Computed values

Calculations on the reaction [C4H10O3P]* + Mo(cht)(CO)3 → [C4H10O3P]Mo(cht)(CO)2* + CO (Mo(cht)(CO)3 = tricarbonyl(cycloheptatriene)molybdenum) at a full inhibitor layer of butylphosphonic acid (bound by BuPO3H2 + OH* → PC4H10O3* + H2O; 3.4 per nm²) on a-SiO2 with an OH site density of 4.1 sites/nm² (cell footprint 1.45 nm²) with ωB97M-V//r²SCAN+rVV10 (remark: not checked against measurements; a spectator ligand has slipped on or left its metal; an unconfirmed saddle; one patch of a glass that a learned potential made; the slab has a lower form) yield a transition-state energy (relative to the separated reactants) of 0.72 eV and an activation barrier (from the adsorbed state) of 1.54 eV.
Calculations on the reaction [S]* + MoO2Cl2 → Cl* + [S]MoO2Cl* at a full inhibitor layer of butanethiol (bound by BuSH → C4H9* + S* + ½ H2; 2.7 per nm²) on bare W(110) (1.48 nm² cell) with rev-vdW-DF2//r²SCAN+rVV10 (remark: not checked against measurements; the top may be a constrained point on the way into the layer) yield a transition-state energy (relative to the separated reactants) of -0.50 eV.
With ωB97M-V//r²SCAN+rVV10, we obtain for the reaction RuCpEt(CO)2 → Ru(C5H5)Et(CO)* + CO (RuCpEt(CO)2 = dicarbonyl(cyclopentadienyl)(ethyl)ruthenium) at a full inhibitor layer of acetic acid (bound by AcOH + NH2* → C2H3O2* + NH3; 4.3 per nm²), less one molecule per cell, on amorphous Si3N4 surface with 4.3 NH2 nm⁻² and 4.3 NH nm⁻² (cell footprint 1.16 nm²) (remark: not checked against measurements; an unconfirmed saddle; its edge-sharing tetrahedra may be unusually reactive; one patch of a glass that a learned potential made; the slab has a lower form) a transition-state energy (relative to the separated reactants) of 1.15 eV, an activation barrier (from the adsorbed state) of 2.09 eV and a shift of the transition-state energy by the inhibitor (inhibited less uninhibited surface, each at its best site) of -0.01 eV.
Calculations on the reaction acetone → acetone* (bound by its C and its O) on amorphous Al2O3 with 7.2 OH per nm² (1.11 nm² cell) with rev-vdW-DF2//r²SCAN+rVV10 (remark: r2SCAN+rVV10 missed its lab check on barriers; a lower path may exist; one patch of a glass that a learned potential made; the slab has a lower form) yield a transition-state energy (relative to the separated reactants) of 0.07 eV.
With rev-vdW-DF2//r²SCAN+rVV10, we obtain for the reaction [C4H8O]H* + HfCl4 → [C4H8O]HfCl3* + HCl at a full inhibitor layer of butanal (bound by butanal + H* → C4H9O*; 3.0 per nm²), less one molecule per cell, on hydroxylated m-ZrO2(-111) surface (4.5 bridging OH/nm²) (cell footprint 1.33 nm²) (remark: not checked against measurements; an unconfirmed saddle) a transition-state energy (relative to the separated reactants) of -0.23 eV and an activation barrier (from the adsorbed state) of 2.24 eV.
Calculations on the reaction AlMe2(OiPr) → C5H12AlO* + H* (by C-H scission; AlMe2(OiPr) = isopropoxodimethylaluminium) at a full inhibitor layer of butanethiol (bound by BuSH → C4H9S* + ½ H2; 6.1 per nm²), less one molecule per cell, on bare Cu(111) (1.48 nm² cell) with r²SCAN+rVV10 (remark: not checked against measurements; an unconfirmed saddle; the inhibitors move aside, over an unknown barrier) yield a transition-state energy (relative to the separated reactants) of 0.60 eV, an activation barrier (from the adsorbed state) of 1.50 eV and a shift of the transition-state energy by the inhibitor (inhibited less uninhibited surface, each at its best site) of 1.35 eV.
With r²SCAN+rVV10, we obtain for the reaction Ru(EtCp)2 → C14H17Ru* + H* (by C-H scission; Ru(EtCp)2 = bis(ethylcyclopentadienyl)ruthenium) at a full inhibitor layer of trimethoxy(propyl)silane (bound by Si(nPr)(OMe)3 → SiC6H15O3* + ½ H2; 1.9 per nm²), less one molecule per cell, on clean Ru(0001) surface (cell footprint 1.57 nm²) (remark: not checked against measurements) a transition-state energy (relative to the separated reactants) of -1.17 eV, an activation barrier (from the adsorbed state) of 0.00 eV, a shift of the transition-state energy by the inhibitor (inhibited less uninhibited surface, each at its best site) of 1.12 eV and a reaction energy (from the separated reactants to the adsorbed products) of -1.94 eV.
With r²SCAN+rVV10, we obtain for the reaction O-H* + Ta(NMe2)5 → O-Ta(NMe2)4* + HNMe2 (first ligand exchange) on amorphous HfO2 surface bearing 6.7 OH groups per nm² (cell cross-section 1.19 nm² parallel to the surface) (remark: this method missed its lab check on barriers; a barrierless path may exist; one patch of a glass that a learned potential made) a transition-state energy (relative to the separated reactants) of -1.20 eV, a reverse barrier (from the adsorbed products) of 0.62 eV and an overall barrier (largest rise from any state to a later one, desorption included) of 0.32 eV.
With rev-vdW-DF2//r²SCAN+rVV10, we obtain for the reaction [C5H13O2Si]* + Ru(tmm)(CO)3 → [C5H13O2Si]Ru(tmm)(CO)2* + CO (Ru(tmm)(CO)3 = tricarbonyl(trimethylenemethane)ruthenium) at a full inhibitor layer of trimethoxy(propyl)silane (bound by Si(nPr)(OMe)3 → SiC5H13O2* + CH2O* + ½ H2; 2.0 per nm²) on bare Mo(110) (1.54 nm² cell) (remark: not checked against measurements; from a constrained structure, not a true saddle) a transition-state energy (relative to the separated reactants) of 1.62 eV and an activation barrier (from the adsorbed state) of 2.21 eV.
With PBE0-D3(BJ) on r²SCAN+rVV10 geometries, we obtain for the reaction Si-O + H2 → Si-H + H-O of one molecule with one Si-O bond in Si2N2O in the amorphous state (for one representative 1.64 Å Si–O bond, attacked Si coordinated by 1 O and 3 N, leaving O by 2 Si, Si–O–Si angle 157°) (remark: barely checked against measurements; a learned potential made the glass; probably about 0.2 eV too low, to judge by coupled cluster on molecules) a transition-state energy (relative to the free gas and the empty glass) of 2.70 eV and an activation barrier (from the molecule's lowest state beside the bond) of 2.69 eV.
With rev-vdW-DF2//r²SCAN+rVV10, we obtain for the reaction [C4H9S]* + Mo(PhEt)2 → [C4H9S]Mo(PhEt)* + PhEt (Mo(PhEt)2 = bis(ethylbenzene)molybdenum) at a full inhibitor layer of butanethiol (bound by BuSH → C4H9S* + ½ H2; 5.6 per nm²), less one molecule per cell, on clean TiN(100) surface (cell footprint 1.78 nm²) (remark: not checked against measurements; a structure isn't fully relaxed; from a constrained structure, not a true saddle; the reference layer relaxed to a lower form) a transition-state energy (relative to the separated reactants) of 3.10 eV.
Calculations on the reaction Si-H + HBr → Si-Br + H2 of one molecule with one Si-H bond in hydrogenated amorphous silicon carbonitride (SiCN:H) with 39% H (modelled as Si36N22C28H54) (lowest found in a search over such bonds) with r²SCAN+rVV10 (remark: barely checked against measurements; the glass is a bond-switching model; probably about 0.2 eV too low, to judge by coupled cluster on molecules) yield a transition-state energy (relative to the free gas and the empty glass) of 0.32 eV.